Calculated properties

Within r²SCAN, orthorhombic Ca₂SiSe₄ (#62) is found to have an E_f of -1.55 eV per atom.

tetragonal barium strontium iron oxide (BaSr₂Fe₂O₆) (#139) was studied in r²SCAN+U, where its E_f equals -2.50 eV per atom.

Within r²SCAN+rVV10, tetragonal Na₃SbS₄ is found to have an E_f of -0.94 eV per atom.

Within HSE06, tetragonal yttrium bismuth oxide (YBiO₄) (#125) is found to have an E_f of -2.01 eV per atom.

rhombohedral lead titanium oxide (PbTiO₃) (#148) was studied in HSE06, where its E_f equals -2.39 eV per atom. In experiments on PbTiO3 (P4mm), the formation enthalpy is -1195 kJ/mol (298 K).

triclinic La₃SnSb₄S₁₂ (#1) was studied in r²SCAN+rVV10, where its E_f equals -1.12 eV per atom.

monoclinic strontium palladium oxide (SrPdO₃) (#15) was studied in r²SCAN, where its E_f equals -1.63 eV per atom.

Within r²SCANh, orthorhombic indium iridium molybdenum oxide (In₁₅IrMo₈O₄₈) (#35) is found to have an E_f of -1.83 eV per atom.

Within HSEsol, triclinic Mg₁₆Cd₇Sb₂Te₂₃ (#1) is found to have an E_f of -0.78 eV per atom.

NaHf3Zr6Al6C12Bi2 (R-3m) was studied in r²SCAN, where its E_f equals -0.70 eV per atom.

Within r²SCAN+rVV10, Sc2Ge3Br12 (Pm) is found to have an E_f of -1.20 eV per atom.

Within r²SCAN, Zr2C (P-3m1) is found to have an E_f of -0.70 eV per atom.

hexagonal InBO₃ (#176) was studied in r²SCAN, where its E_f equals -2.23 eV per atom.

Within r²SCAN, tetragonal Hf-Zr-Os-Sn compound HfZrOsSn₂ (#107) is found to have an E_f of -0.28 eV per atom.

Within r²SCAN, Ni7Zn3 (Cmmm) is found to have an E_f of -0.12 eV per atom.

tetragonal calcium ruthenium oxide (Ca₉Ru₂O₉) (#139) was studied in r²SCAN, where its E_f equals -2.73 eV per atom.

trigonal niobium platinum selenide (Nb₂PtSe₆) (#164) was studied in r²SCAN, where its E_f equals -0.80 eV per atom.

rhombohedral lanthanum thorium carbide (LaTh₃C₄) (#166) was studied in r²SCAN, where its E_f equals -0.29 eV per atom.

orthorhombic bismuth tantalum oxide (BiTaO₄) (#52) was studied in HSE06, where its E_f equals -2.26 eV per atom.

Within r²SCAN, triclinic Sr₁₆UTa₆TcO₂₄N₈ (#1) is found to have an E_f of -2.69 eV per atom.

Within r²SCAN+rVV10, tetragonal BaAc₅Sb₂TeS₃ (#123) (without spin polarization) is found to have an E_f of -1.94 eV per atom.

Within HSE06+D3, CsAl3Sb2Te2 (P42/mmc) is found to have an E_f of -0.54 eV per atom.

Cs2RbIn2AlSe6 (C2) was studied in r²SCAN+rVV10, where its E_f equals -1.19 eV per atom.

Within GGA-PBEsol, hexagonal sodium oxide (Na₂O₂) (#189) is found to have an E_f of -1.09 eV per atom. Experiment gives it a formation enthalpy of -505 kJ/mol (298 K).

monoclinic bismuth magnesium sulfide (Bi₄MgS₇) (#12) was studied in r²SCAN+rVV10, where its E_f equals -0.66 eV per atom.

orthorhombic CrVO4 (Cmcm) was studied in r²SCAN+U, where its E_f equals -2.37 eV per atom.

orthorhombic scandium tantalum germanide (ScTaGe₄) (#38) was studied in r²SCAN, where its E_f equals -0.33 eV per atom.

Within GGA-PBEsol, orthorhombic potassium beryllium fluoride (K₂BeF₄) (#62) is found to have an E_f of -3.08 eV per atom.

Within r²SCAN, YScGa (I4/mmm) is found to have an E_f of -0.56 eV per atom.

Within r²SCAN, rhombohedral barium iridium oxide (Ba₃Ir₂O₉) (#167) is found to have an E_f of -1.91 eV per atom.

Within r²SCAN, hexagonal nickel bismuth telluride (Ni₂BiTe) (#187) is found to have an E_f of -0.08 eV per atom.

Within r²SCAN, monoclinic Pd₄AsSe₇ (#4) is found to have an E_f of -0.31 eV per atom.